At the GFN1-xTB (tight binding) level, GeSi10C5 (P3m1) (at 12 GPa) shows a DOS within ~0.4 eV of E_F of 0.266 states/eV per atom.
According to HSE06 hybrid DFT, CdAsP (C2) (lattice parameters set to CdSbP values) has a theoretical minimum vertical band gap of 1.525 eV.
At the r²SCAN+SOC level, Mg3Cu4Al (I4/mmm) (remark: doubtful: it includes the strain energy of another functional's geometry) shows an enthalpy of formation of -0.13 eV per atom.
According to r²SCAN+rVV10, Nb2Co4Al3 (P-3m1) has a DOS within ~0.2 eV of E_F of 0.429 states/eV per atom, a spin polarization ratio near the Fermi energy of 27.42 % and a maximum local spin moment of 1.466 μB.
According to r2SCAN meta-GGA, ScInAlN3 (P3m1) (+2.4% uniaxial strain along [0001], other dimensions held) has a hole effective mass m_h* harmonically averaged over directions of 0.541 m₀, an elastic strain energy of 5.406 meV/atom and a tension-positive uniaxial stress of 5.655 GPa.
At the MS0 level, Hf4Ru3Co (Pmmm) (+1% (001) biaxial strain) shows a total magnetic moment per atom of 0.16 μB/atom.
According to SevenNet-l3i5 (machine-learned potential), Mn2RuInN (P4/mmm) has a lowest zone-centre optic mode frequency (negative when imaginary) of 103.0 cm-1.
At the DFT (PBEsol) level, OsP4 (C222_1) shows an enthalpy of formation of -0.43 eV per atom.